DFT results

Cp adsorbed on Al-terminated NiAl(100) by r2SCAN+rVV10//rev-vdW-DF2 (remark: the same calculation in rev-vdW-DF2 missed its lab check) → E_form using CH4 gas and H2 gas as references 4.34 eV
HCOO on the (0001) surface of ruthenium precovered with 5.9 chlorine atoms per nm², 1.02 nm² surface supercell by RPBE//rev-vdW-DF2 (remark: the same calculation in rev-vdW-DF2 missed its lab check on clean surfaces) → formation energy relative to H2O(g), CH4(g) and H2(g) 1.93 eV, change in adsorption energy relative to the clean surface (positive = weaker binding) 0.37 eV
adsorbed CH2CH(CH2)NC(CH2)NC(CH2)CH2 on Ni–Si-terminated NiSi(010) (lattice constants ordered b < a < c) by rev-vdW-DF2 (remark: this method missed its lab check) → formation energy relative to CH4(g), NH3(g) and H2(g) 6.22 eV
N_O near the a-Al2O3/a-InGaZn4O7 interface, 6.4 Å into the amorphous InGaZn4O7 from interface 1, at a site bonded to 1 Ga + 1 In + 2 Zn, Fermi level at the VBM of amorphous InGaZn4O7, against N2 molecules and O2 molecules by HSE (remark: one site in one model; not checked against measurements) → formation energy (q = 0) 4.66 eV, formation energy (q = -1) 5.59 eV
Ge_Si near the a-SiO2/a-InGaZnO4 interface, 0.2 Å into the amorphous SiO2 from interface 2, at a site bonded to 4 O, Fermi level at the VBM of amorphous InGaZnO4, against Ge and Si by r²SCAN (remark: one site in one model; not checked against measurements) → formation energy (q = 0) 3.60 eV
Ir(C2H4)2Cp adsorbed on Si-terminated IrSi(011) (axes b < a < c) by RPBE//rev-vdW-DF2 (remark: the same calculation in rev-vdW-DF2 missed its lab check) → formation energy (against Ir(C2H4)2Cp(g)) 0.26 eV
OH adsorbed on the Ir(211) surface with 1.6 preadsorbed Cp ligands per nm², 1.82 nm² surface supercell by RPBE//rev-vdW-DF2 (remark: the same calculation in rev-vdW-DF2 missed its lab check on clean surfaces) → E_form using H2O gas and H2 gas as references -0.18 eV
C atom adsorbed on the Al/Ru-terminated (110) surface of RuAl by r2SCAN+rVV10//rev-vdW-DF2 (remark: the same calculation in rev-vdW-DF2 missed its lab check; the slab's lower magnetic state isn't used) → E_form using CH4 gas and H2 gas as references 1.28 eV